With r2SCAN meta-GGA, we obtain for substitutional zinc on the cadmium site (site 1 of 2) in Cd<sub>4</sub>Se<sub>5</sub>Sn (#12) (on 1 of 12 sublattice sites) a density of states within about 0.4 eV of the Fermi level of 0.097 states/eV per atom.

Calculations on Mg2Pd3Sn2 (R3m) with DFT (PBEsol) yield a density of states within about 0.4 eV of the Fermi level of 0.376 states/eV per atom.

Calculations on substitutional lutetium on the tin site in ilmenite-type CdO<sub>3</sub>Sn (on 1 of 8 sublattice sites) with r2SCAN meta-GGA yield a substitution energy of -2.41 eV.

With HSE06 hybrid DFT, we obtain for substitutional indium on the magnesium site (site 4 of 4) in Mg<sub>2</sub>SeTe (#8) (on 1 of 16 sublattice sites) a lattice constant a of 14.61 Å, a lattice constant b of 4.436 Å, a lattice constant c of 7.599 Å, a mean distance from the doped site to its 4 nearest neighbours of 2.857 Å and a change in volume per atom of 1.597 %.

Calculations on the (010) surface plane of Al<sub>3</sub>GaInSb<sub>5</sub> (#8) (6.6 Å slab) with HSE03 yield an electron affinity of 4.63 eV.

Calculations on Si substituting for Al (12-fold site) in Pd5Al6 (C2/m) (1 in 30) with HISS yield a density of states within about 0.4 eV of the Fermi level of 0.239 states/eV per atom.

With WC, we obtain for a neutral aluminum vacancy defect (3-fold site) in Al<sub>5</sub>Ba<sub>4</sub>GaSr (#187) (33-atom supercell) a density of states within about 0.4 eV of the Fermi level of 0.663 states/eV per atom.

With r2SCAN meta-GGA, we obtain for substitutional lead on the silver site in AgCo<sub>2</sub>Ni (#139) (on 1 of 9 sublattice sites) a substitution energy of 0.28 eV.

With SCAN+rVV10, we obtain for a neutral tantalum vacancy defect in Hf<sub>2</sub>NTaTi (#123) (40-atom cell, chemical potentials of the pure elements) (remark: doubtful: it includes the strain energy of another functional's geometry) a formation energy of 2.12 eV.

Calculations on the neutral argon interstitial in LaPt<sub>2</sub>Zn<sub>4</sub> (#136) (28-atom cell, chemical potentials of the pure elements) with DFT (PBEsol) yield a formation energy of 5.05 eV.

Calculations on SiSn (#4) with DFT (PBEsol) yield a volume of 22.6 Å³ per atom.

With DFT (PBEsol), we obtain for AgAuNb<sub>10</sub> (#12) a density of states within about 0.4 eV of the Fermi level of 0.926 states/eV per atom and an energy of mixing from Nb5Ag and Nb5Au in the Cmmm structure of -2.359 meV/atom.

Calculations on P substituting for As (site 2 of 2) in In3N2As (P3m1) (1 in 6) with r2SCAN meta-GGA yield a substitution energy of -0.26 eV.

Calculations on the (110) surface plane of L10 RhV (3.8 Å slab) with SevenNet-0 (machine-learned potential) yield a surface energy of 2.28 J/m².

With BLYP, we obtain for the (10-10) surface plane of Al<sub>3</sub>Ca<sub>3</sub>NiSi<sub>2</sub> (#189) (17.7 Å slab) a work function of 2.13 eV.

Calculations on LiCl2 (P-1) with DFT (PBEsol) yield a lattice constant a of 4.061 Å, a lattice constant b of 4.155 Å and a lattice constant c of 9.322 Å.

Calculations on scandium at a substitutional site in Ni (#225) (on 1 of 27 sublattice sites) with OFR2 (remark: doubtful: it includes the strain energy of another functional's geometry) yield a substitution energy of -0.82 eV.

With r2SCAN meta-GGA, we obtain for Ta2RhNi8 (P-1) (remark: doubtful: the average over energy may be far from the value at the Fermi level itself, and can even change the other way) a density of states within about 0.4 eV of the Fermi level of 0.985 states/eV per atom.

Calculations on the (100) surface plane of BaLaNO (#29) (7.4 Å slab) with HISS yield a calculated smallest direct gap of 1.718 eV.

With r2SCAN meta-GGA, we obtain for BiOSbSr<sub>4</sub> (#63) a mean electron effective mass of 0.24 electron masses.

With HSE06 hybrid DFT, we obtain for MgZnTe2 (Fdd2) a mean electron effective mass of 0.15 electron masses.

Calculations on the (11-20) surface of CdZn4S2Te3 (R3m) (4.2 Å film) with HISS+SOC (remark: doubtful: it includes the strain energy of another functional's geometry) yield a surface energy of 0.23 J/m².

With HISS, we obtain for substitutional strontium on the barium site in AuBa<sub>2</sub>Sb (#123) (25% Sr substitution) a density of states within about 0.4 eV of the Fermi level of 0.274 states/eV per atom.

With PET-OMAD-S (machine-learned potential), we obtain for the (100) surface of MgHg2SSe2 (Cmc21) (12.7 Å film) a surface energy of 0.17 J/m².